First-principles data

## bare Pt(111) versus amorphous SiO2 with 4.1 OH per nm², initial uptake of MoO2Br2 with no inhibitor, precursor at 10 Pa
transition-state theory on rev-vdW-DF2//r²SCAN+rVV10 (no better than guessing on published processes) results
remark: this method missed its lab check on sticking probabilities; first steps on ideal surfaces, not a film's selectivity; one patch of a glass that a learned potential made; the limits are for a further step that takes 1 s or no time; the slab has a lower form; this approach missed its lab check on selectivity
lower bound on the base-10 logarithm of the uptake rate on Pt(111) relative to SiO₂ at 250 °C: 3.3
lower bound on the base-10 logarithm of the uptake rate on Pt(111) relative to SiO₂ at 400 °C: 0.7
lower bound on the base-10 logarithm of the uptake rate on Pt(111) relative to SiO₂ at 550 °C: -1.6
upper bound on log10 of the uptake-rate ratio, Pt(111) to SiO₂, at 250 °C: 6.5
upper bound on log10 of the uptake-rate ratio, Pt(111) to SiO₂, at 400 °C: 6.0
upper bound on log10 of the uptake-rate ratio, Pt(111) to SiO₂, at 550 °C: 5.3